Relaxed structures from a DFT study of Ti on Ga's site at the As core of the 90° Shockley partial in GaAs (F-43m)

They can include metastable forms and reference structures, such as a clean host or a free molecule. Learned potentials proposed many of the starting structures, and made any amorphous part.

The defect in the dipole's cell (As288Ga287Ti, charge +1), relaxed in r2SCAN:
576
Lattice="19.6274 -19.6999 0.0151 21.968 19.6999 -0.0305 0 0 16.0337" pbc="T T T"
Ga 22.714 -15.985 0.008
As 22.616 -13.531 0.008
Ga 17.983 -12.714 0.007
Ga 24.897 -12.669 0.004
As 10.974 -10.271 0.014
As 17.964 -10.253 0.008
As 24.876 -10.228 0.007
Ga 20.284 -9.432 0.008
As 20.328 -6.974 0.012
As 27.205 -6.983 0.015
Ga 15.702 -6.151 0.004
Ga 29.509 -6.203 0.031
Ga 8.6 -6.128 0.012
Ga 22.647 -6.145 0.01
As 8.509 -3.663 0.016
As 15.829 -3.691 0.004
As 22.773 -3.69 0.013
Ga 3.813 -2.87 0.006
Ga 18.193 -2.877 0.01
Ga 25.094 -2.851 0.003
As 18.528 -0.431 0.01
As 25.42 -0.407 -0.006
Ga 1.111 0.424 0.003
Ga 20.857 0.424 -0.002
As 28.118 2.844 0.01
As 35.412 2.8 -0.013
As 21.14 2.871 0.006
As 14.349 2.998 0.001
Ga 16.642 3.747 0.003
Ga 23.474 3.708 0.007
As 30.585 6.08 0.015
As 16.71 6.179 0.007
As 23.581 6.164 0.003
Ga 32.922 6.932 -0.012
Ga 19.006 6.99 0
Ga 25.911 6.981 0.008
As 12.13 9.416 -0.011
As 19.025 9.436 -0.002
As 25.946 9.443 -0.003
Ga 14.431 10.202 0.02
Ga 21.322 10.265 -0.009
Ga 28.274 10.257 0.002
As 14.407 12.636 0.049
As 21.283 12.72 -0.019
As 28.249 12.725 -0.012
Ga 16.688 13.466 -0.02
Ga 23.585 13.544 -0.019
As 29.57 -3.757 0.052
As 3.463 -0.414 0.059
Ga 7.892 0.427 0.071
Ga 30.518 3.582 0.055
Ga 31.865 -3.01 0.182
Ga 13.898 0.615 0.253
As 32.37 -0.613 0.666
Ga 11.622 0.616 1.339
As 34.687 -0.621 1.748
Ga 12.177 -6.068 1.947
As 12.237 -3.579 1.864
Ga 39.27 0.429 1.941
As 10.96 2.934 1.908
As 16.968 -16.82 1.993
Ga 19.27 -15.984 2.005
As 19.16 -13.532 2.008
As 26.037 -13.498 1.994
Ga 14.456 -12.756 2.009
Ga 21.463 -12.709 2.009
As 14.461 -10.27 2.007
As 21.435 -10.256 2.011
As 28.304 -10.253 1.998
Ga 30.616 -9.506 2.008
Ga 9.814 -9.404 2.022
Ga 16.795 -9.44 2.015
Ga 23.737 -9.426 2.014
As 30.611 -7.085 2.017
As 16.841 -6.97 2.022
As 23.769 -6.976 2.016
As 9.828 -6.908 2.012
Ga 19.179 -6.157 2.018
Ga 26.074 -6.165 2.014
As 5.025 -3.671 2.018
As 19.308 -3.696 2.027
As 26.162 -3.712 2.015
Ga 35.113 -3.025 1.99
Ga 21.648 -2.86 2.016
Ga 28.465 -2.916 2.034
Ga 14.676 -2.827 1.988
As 28.717 -0.461 1.99
As 21.938 -0.409 2.018
Ga 17.488 0.42 2.032
Ga 24.282 0.435 1.988
As 4.229 2.878 1.998
As 17.714 2.869 2.009
As 24.615 2.88 2.014
Ga 34.123 3.554 1.986
Ga 20.022 3.7 2.012
Ga 26.987 3.684 2.026
Ga 6.48 3.766 1.965
Ga 13.209 3.822 1.983
As 34.087 6.061 1.985
As 13.265 6.238 2.008
As 20.128 6.154 2.006
As 27.074 6.151 2.014
Ga 29.428 6.932 2.028
Ga 8.696 7.019 1.956
Ga 15.576 6.978 2.011
Ga 22.437 6.988 2.007
As 15.584 9.41 2.017
As 22.473 9.446 1.999
As 29.46 9.425 2.004
Ga 17.874 10.237 2.003
Ga 24.786 10.273 1.999
As 17.836 12.683 1.993
As 24.762 12.735 1.989
Ga 20.12 13.523 1.986
Ga 27.08 13.565 1.993
As 20.011 15.976 1.967
Ga 22.288 16.815 1.969
As 21.968 19.273 1.966
Ga 32.898 -6.306 2.094
Ga 7.345 -2.807 2.059
As 15.181 -0.408 2.071
Ga 4.633 0.434 2.057
As 31.674 2.747 2.1
As 32.869 -3.882 2.194
As 7.022 -0.35 2.201
Ga 30.987 0.354 2.417
As 11.762 -0.37 3.675
Ga 35.722 0.409 3.832
Ga 11.175 -2.769 3.921
As 38.103 -0.431 3.896
Ga 9.85 3.812 3.94
As 20.426 -16.821 4.01
Ga 22.715 -15.985 4.016
As 15.669 -13.546 4.008
As 22.608 -13.538 4.015
Ga 17.989 -12.719 4.011
Ga 24.898 -12.713 4.012
As 10.979 -10.268 4.02
As 17.967 -10.259 4.014
As 24.861 -10.271 4.015
Ga 27.157 -9.473 4.007
Ga 13.301 -9.398 4.003
Ga 20.286 -9.439 4.016
As 20.328 -6.982 4.019
As 27.157 -7.043 4.016
As 13.325 -6.906 3.986
Ga 29.468 -6.333 4.017
Ga 22.642 -6.151 4.019
Ga 15.682 -6.119 4.024
Ga 8.673 -6.019 4.023
As 29.456 -3.922 4.012
As 36.248 -3.775 4.006
As 22.759 -3.697 4.021
As 15.778 -3.65 4.038
As 8.695 -3.505 4.028
Ga 3.788 -2.881 4.011
Ga 18.163 -2.858 4.029
Ga 25.074 -2.872 4.018
As 3.446 -0.424 4.014
As 25.331 -0.418 4.015
Ga 1.117 0.428 3.988
Ga 20.847 0.425 4.046
Ga 27.638 0.398 3.967
As 28.135 2.829 4.042
As 35.41 2.85 3.967
As 14.287 2.88 3.972
As 21.143 2.873 4.019
As 7.565 2.995 3.991
Ga 16.589 3.683 4.01
Ga 23.475 3.711 4.016
Ga 37.742 3.695 3.962
As 16.686 6.131 4.012
As 9.84 6.238 3.954
As 23.589 6.172 4.011
Ga 32.933 6.935 3.997
Ga 12.135 7.018 4.012
Ga 18.986 6.96 4.01
Ga 25.919 6.997 4.011
As 12.129 9.441 4.015
As 19.015 9.41 4.002
As 25.965 9.466 4.002
Ga 14.443 10.184 4.028
Ga 21.313 10.25 4.002
Ga 28.298 10.297 3.999
As 21.277 12.706 3.991
As 28.305 12.784 3.991
Ga 16.696 13.477 4.004
Ga 23.576 13.533 3.99
As 23.461 15.99 3.977
Ga 18.86 16.817 3.963
As 18.496 -0.412 4.083
Ga 14.065 0.416 4.068
Ga 30.561 3.601 4.101
As 30.589 6.092 4.056
As 14.432 12.609 4.052
Ga 31.675 -3.061 4.192
Ga 8.048 0.61 4.267
As 31.147 -0.659 4.722
Ga 10.314 0.61 5.349
As 28.875 -0.616 5.814
As 34.83 -0.479 5.877
Ga 39.246 0.421 5.923
As 10.938 2.929 5.92
As 16.95 -16.825 6.006
Ga 19.259 -15.993 6.015
As 19.152 -13.539 6.02
As 26.036 -13.498 6.03
Ga 14.502 -12.707 6.013
Ga 21.458 -12.718 6.022
As 21.428 -10.263 6.023
As 28.306 -10.254 6.012
As 14.483 -10.237 6.005
Ga 30.611 -9.482 6.036
Ga 9.816 -9.402 6.024
Ga 16.814 -9.426 6.017
Ga 23.73 -9.437 6.018
As 30.607 -7.056 6.042
As 16.856 -6.965 6.016
As 23.758 -6.989 6.025
As 9.829 -6.908 6.025
Ga 19.19 -6.152 6.023
Ga 26.065 -6.196 6.024
Ga 12.176 -6.065 6.01
As 26.134 -3.75 6.028
As 5.001 -3.696 6.01
As 19.318 -3.696 6.024
As 12.23 -3.572 6.009
Ga 28.436 -3.021 6
Ga 21.657 -2.863 6.031
Ga 35.09 -2.946 5.985
Ga 7.313 -2.828 6.013
As 21.971 -0.415 6.04
Ga 4.473 0.435 6.043
Ga 24.295 0.441 6.034
As 4.222 2.888 6.009
As 17.695 2.863 6.023
As 24.611 2.886 6.025
Ga 13.229 3.726 5.981
Ga 20.014 3.689 6.022
Ga 26.971 3.701 6.014
Ga 34.233 3.681 6.013
Ga 6.488 3.767 6.021
As 20.122 6.147 6.017
As 34.152 6.147 5.998
As 13.253 6.168 6.002
As 27.071 6.164 6.017
Ga 15.56 6.946 6.015
Ga 8.701 7.011 5.974
Ga 22.434 6.98 6.014
Ga 29.414 6.976 6.028
As 15.585 9.379 6.021
As 22.469 9.438 6.008
As 29.453 9.454 6.01
Ga 17.875 10.217 6.006
Ga 24.783 10.262 6.006
As 17.848 12.661 5.995
As 24.752 12.723 5.996
Ga 20.123 13.528 5.992
Ga 27.068 13.545 5.99
As 20.017 15.986 5.972
Ga 22.294 16.825 5.98
As 21.977 19.285 5.96
Ga 32.909 -6.309 6.062
As 32.884 -3.88 6.109
Ga 14.645 -2.797 6.066
As 6.77 -0.409 6.1
Ga 17.339 0.421 6.091
As 31.908 2.816 6.105
As 14.937 -0.345 6.208
Ga 32.593 0.431 6.328
As 10.188 -0.396 7.675
Ga 10.829 -2.794 7.921
Ga 35.918 0.373 7.885
Ga 9.864 3.782 7.938
As 20.42 -16.822 8.024
Ga 22.711 -15.987 8.028
As 15.673 -13.536 8.022
As 22.614 -13.533 8.027
Ga 17.991 -12.71 8.027
Ga 24.896 -12.671 8.022
As 10.982 -10.256 8.031
As 17.968 -10.249 8.027
As 24.875 -10.23 8.025
Ga 13.314 -9.421 8.014
Ga 20.287 -9.43 8.028
Ga 27.179 -9.428 8.016
As 20.33 -6.971 8.032
As 27.205 -6.984 8.029
As 13.357 -6.944 7.994
Ga 29.512 -6.201 8.044
Ga 8.6 -6.126 8.029
Ga 15.708 -6.145 8.025
Ga 22.649 -6.146 8.033
As 36.248 -3.8 7.968
As 8.509 -3.661 8.033
As 15.835 -3.686 8.026
As 22.777 -3.686 8.037
As 29.566 -3.749 8.037
Ga 3.81 -2.869 8.026
Ga 18.201 -2.872 8.039
Ga 25.103 -2.861 8.037
As 18.543 -0.427 8.042
As 25.508 -0.417 7.971
As 38.225 -0.441 7.961
Ga 1.096 0.423 8.032
Ga 20.881 0.422 8.045
Ga 27.895 0.425 7.967
As 35.436 2.815 8.002
As 7.617 2.893 8.004
As 21.143 2.871 8.03
As 28.182 2.866 7.992
As 14.348 2.998 8.02
Ga 16.64 3.749 8.023
Ga 23.476 3.706 8.03
Ga 37.743 3.703 7.997
As 30.596 6.119 8.018
As 9.832 6.211 7.974
As 16.708 6.18 8.026
As 23.581 6.163 8.023
Ga 12.132 6.988 8.005
Ga 19.003 6.992 8.02
Ga 25.911 6.977 8.024
Ga 32.938 6.952 8.004
As 12.128 9.416 8.016
As 19.024 9.437 8.018
As 25.946 9.441 8.014
Ga 14.442 10.17 8.021
Ga 21.321 10.268 8.011
Ga 28.271 10.265 8.015
As 14.43 12.594 8.033
As 21.282 12.723 8.002
As 28.247 12.731 8.003
Ga 16.698 13.459 7.99
Ga 23.583 13.546 8.001
As 23.473 16.004 7.991
Ga 18.862 16.796 7.978
As 3.453 -0.414 8.082
Ga 7.891 0.426 8.086
Ga 30.586 3.637 8.053
Ga 31.884 -3.051 8.157
Ga 13.897 0.615 8.272
As 32.454 -0.655 8.534
Ga 11.621 0.616 9.355
As 34.677 -0.628 9.747
As 12.237 -3.576 9.882
As 10.959 2.934 9.925
As 16.965 -16.823 10.026
Ga 19.269 -15.984 10.031
As 19.16 -13.532 10.03
As 26.037 -13.496 10.013
Ga 14.463 -12.751 10.028
Ga 21.464 -12.706 10.029
As 14.466 -10.265 10.025
As 21.44 -10.252 10.03
As 28.302 -10.249 10.018
Ga 30.607 -9.491 10.033
Ga 9.817 -9.4 10.04
Ga 16.8 -9.435 10.034
Ga 23.743 -9.419 10.033
As 30.602 -7.064 10.044
As 16.849 -6.965 10.042
As 23.783 -6.967 10.035
As 9.83 -6.904 10.03
Ga 19.189 -6.151 10.04
Ga 12.178 -6.065 9.965
Ga 26.089 -6.149 10.033
As 5.023 -3.671 10.038
As 26.201 -3.694 10.042
Ga 35.127 -3.038 9.98
Ga 21.674 -2.853 10.049
Ga 28.515 -2.902 10.049
Ga 14.676 -2.826 10.007
As 22.027 -0.408 10.042
As 28.81 -0.446 10.042
Ga 24.416 0.422 10.034
Ga 39.241 0.423 10.001
As 4.229 2.879 10.017
As 17.713 2.874 10.029
As 24.642 2.876 10.024
Ga 34.14 3.559 10.005
Ga 20.023 3.704 10.032
Ga 27.011 3.665 10.031
Ga 6.481 3.768 9.983
Ga 13.207 3.822 10
As 27.086 6.139 10.02
As 34.098 6.066 10.001
As 13.265 6.238 10.027
As 20.127 6.157 10.025
Ga 8.695 7.022 9.975
Ga 15.576 6.979 10.031
Ga 22.437 6.99 10.025
Ga 29.428 6.957 10.03
As 15.581 9.411 10.038
As 22.472 9.448 10.017
As 29.458 9.441 10.016
Ga 17.87 10.241 10.022
Ga 24.787 10.272 10.016
As 17.831 12.688 10.015
As 24.76 12.735 10.007
Ga 20.115 13.527 10.007
Ga 27.078 13.564 10.012
As 20.002 15.98 9.994
Ga 22.28 16.818 9.993
As 21.95 19.274 10.001
Ga 32.919 -6.384 10.069
As 32.924 -3.986 10.113
As 19.327 -3.689 10.051
Ga 7.344 -2.807 10.076
As 15.18 -0.406 10.09
Ga 4.63 0.434 10.075
Ga 17.487 0.424 10.053
As 31.69 2.803 10.092
As 7.021 -0.35 10.217
Ga 31.084 0.414 10.189
As 11.757 -0.37 11.692
Ga 11.171 -2.77 11.938
As 38.033 -0.436 11.95
As 20.431 -16.819 12.032
Ga 22.718 -15.978 12.035
As 15.658 -13.56 12.028
As 22.615 -13.529 12.033
Ga 17.981 -12.724 12.032
Ga 24.905 -12.698 12.031
As 10.981 -10.269 12.038
As 17.969 -10.262 12.033
As 24.876 -10.25 12.034
Ga 13.302 -9.398 12.021
Ga 20.289 -9.435 12.035
Ga 27.172 -9.438 12.027
As 20.342 -6.976 12.038
As 27.19 -6.997 12.038
As 13.326 -6.905 12.003
Ga 29.491 -6.23 12.049
Ga 15.683 -6.118 12.041
Ga 22.661 -6.138 12.041
Ga 8.672 -6.021 12.04
As 36.225 -3.761 12.032
As 22.805 -3.682 12.046
As 8.694 -3.507 12.044
Ga 3.785 -2.881 12.03
Ga 18.167 -2.855 12.044
As 3.445 -0.424 12.033
Ga 35.588 0.339 11.975
Ga 1.116 0.428 12.012
Ga 20.873 0.423 12.048
As 35.382 2.808 11.999
As 14.287 2.881 11.988
As 21.152 2.873 12.029
As 7.567 2.995 12.008
Ga 16.587 3.69 12.028
Ga 23.489 3.706 12.029
Ga 37.717 3.675 11.991
Ga 9.851 3.814 11.956
As 16.683 6.14 12.034
As 9.84 6.24 11.971
As 23.594 6.167 12.022
Ga 32.936 6.935 12.013
Ga 12.134 7.024 12.028
Ga 18.984 6.965 12.027
Ga 25.926 6.989 12.021
As 12.127 9.447 12.032
As 19.012 9.416 12.022
As 25.968 9.459 12.015
Ga 21.31 10.253 12.02
Ga 28.299 10.294 12.019
As 21.272 12.708 12.01
As 28.305 12.782 12.01
Ga 16.682 13.49 12.023
Ga 23.573 13.533 12.008
As 23.456 15.989 11.997
Ga 18.84 16.823 11.991
As 29.536 -3.792 12.059
As 15.781 -3.648 12.054
Ga 31.839 -3.1 12.086
Ga 25.135 -2.845 12.062
As 31.99 -0.687 12.119
As 18.513 -0.41 12.092
As 25.505 -0.404 12.073
Ga 14.06 0.418 12.084
As 28.148 2.851 12.065
Ga 30.525 3.657 12.084
As 30.586 6.128 12.053
Ga 14.442 10.19 12.052
As 14.422 12.612 12.077
Ga 27.894 0.388 12.165
Ga 8.049 0.611 12.279
Ga 10.318 0.612 13.372
Ga 39.229 0.413 13.943
As 10.939 2.931 13.937
As 16.946 -16.83 14.026
Ga 19.255 -15.991 14.032
As 19.154 -13.536 14.037
As 26.039 -13.494 14.046
Ga 14.473 -12.738 14.03
Ga 21.462 -12.709 14.038
As 14.47 -10.259 14.021
As 21.44 -10.251 14.04
As 28.307 -10.248 14.028
Ga 30.607 -9.469 14.048
Ga 9.816 -9.407 14.041
Ga 16.803 -9.438 14.033
Ga 23.745 -9.413 14.035
As 16.852 -6.974 14.031
As 23.793 -6.958 14.044
As 9.829 -6.912 14.042
Ga 19.188 -6.156 14.036
Ga 12.174 -6.067 14.026
Ga 26.105 -6.133 14.046
As 5.003 -3.698 14.026
As 19.321 -3.699 14.035
As 12.229 -3.573 14.024
Ga 21.663 -2.863 14.039
Ga 35.074 -2.924 14.027
Ga 7.315 -2.831 14.029
As 34.552 -0.504 14.015
As 21.983 -0.415 14.041
Ga 24.315 0.432 14.032
As 4.227 2.89 14.024
As 17.697 2.863 14.035
As 24.615 2.883 14.039
Ga 34.174 3.605 14.028
Ga 13.231 3.728 13.997
Ga 20.018 3.69 14.031
Ga 26.972 3.707 14.047
Ga 6.492 3.77 14.038
As 20.124 6.148 14.03
As 34.115 6.095 14.018
As 13.254 6.17 14.016
As 27.069 6.167 14.035
Ga 8.702 7.016 13.99
Ga 15.557 6.959 14.038
Ga 22.437 6.978 14.026
As 22.47 9.437 14.021
As 29.455 9.445 14.031
Ga 17.87 10.225 14.025
Ga 24.785 10.258 14.019
As 17.837 12.669 14.014
As 24.753 12.719 14.01
Ga 20.115 13.53 14.011
Ga 27.07 13.542 14.008
As 20.004 15.986 13.994
Ga 22.284 16.826 13.998
As 21.967 19.285 13.98
As 30.603 -7.042 14.058
Ga 32.9 -6.287 14.093
As 32.868 -3.866 14.145
As 26.246 -3.676 14.059
Ga 14.642 -2.797 14.079
Ga 28.565 -2.824 14.075
As 6.777 -0.41 14.115
As 29.19 -0.431 14.128
Ga 4.48 0.437 14.055
Ga 17.336 0.422 14.094
As 31.778 2.772 14.067
Ga 29.416 6.964 14.052
As 15.577 9.396 14.052
As 14.935 -0.345 14.219
Ti 31.946 0.257 14.267
As 10.188 -0.397 15.696
Ga 10.829 -2.796 15.938
Ga 35.858 0.351 15.885
As 20.425 -16.822 16.035
As 15.662 -13.543 16.037
Ga 13.305 -9.432 16.029
Ga 27.179 -9.427 16.032
As 13.352 -6.953 16.009
As 36.229 -3.796 16.004
As 38.187 -0.442 15.969
Ga 27.787 0.39 15.95
As 7.619 2.894 16.021
Ga 37.721 3.697 16.006
Ga 9.866 3.783 15.955
As 9.835 6.213 15.988
Ga 12.135 6.988 16.017
As 23.476 16.001 16.001
Ga 18.845 16.799 16
